First-principles data

PBE+D3(BJ) predicts that an ultrathin sheet of C has an electron work function of 4.28 eV.

DFT-PBE predicts that the (11-20) surface of Cu2CdSn (space group P-6m2) (8.4 Å film) has an electron work function of 4.29 eV.